At the PBEsol level, Cu2CdSnTe4 [I-42m] shows a minimum optical phonon frequency ω_min at the Γ point (imaginary modes negative) of 41.67 cm^-1.